calcium zirconium silicide (CaZrSi2) (space group Amm2), (010)-oriented surface, film 8.2 angstroms in thickness
functional: r2SCAN
density of states at the Fermi level: 0.785 states/eV per atom

copper nickel iodide (CuNi2I6) (space group C2/m), nanosheet, 2 layers thick
functional: WC
remark: not the ground state
density of states at the Fermi level: 0.608 states/eV per atom
electron spin polarization in an energy window around EF: 57.36 %
maximum spin magnetic moment on a single atom: 1.135 μB